formula & case & method & remark & core-level Mo 3d5/2 binding energy (from the Fermi level, calibrated to one measured line) [eV] & core-level Mo 3d5/2 binding-energy shift (relative to the substrate's own line) [eV] \\
\hline
bare Mo(110) surface & surface Mo atom (bonded to 10 Mo, and to 3 C of the adsorbate; level with the adsorbate-free surface's top heavy atom) beside the adsorbed product of the step aniline → NHPh* + H* (aniline dissociates at a bond to H), coverage = 0.89/nm2 & PBEsol ΔSCF on r2SCAN+rVV10 geometries & its lab check passed, but had no case like this; the product may have lower forms & 227.69 & -0.21 \\